hydroxylated α-Al₂O₃(0001) surface with 15.3 bridging OH groups per nm², O atom (in a molecule with no bond to the surface; bonded to C; accepting 2 H bonds from O) of intact adsorbed acetylacetone (enol), adsorption density 0.73 nm⁻²
functional: HSE06 ΔSCF on r²SCAN+rVV10 geometries
remark: less sure, as electrons probably drifted into a level that the hole pulls down
O 1s XPS peak position on a binding-energy scale zeroed at the adsorbate-free surface's vacuum level and calibrated with one measured line: 536.43 eV
O 1s binding energy shift relative to the substrate peak: 2.28 eV

chlorinated monoclinic HfO2(-111), with 2.3 terminal Cl and 6.9 bridging Cl per nm²
functional: PBEsol ΔSCF on r²SCAN+rVV10 geometries
remark: its lab check passed, but had no case like this
O 1s core-level binding energy of an interior atom about 6 Å below the surface (relative to vacuum, calibrated against one experimental peak): 537.06 eV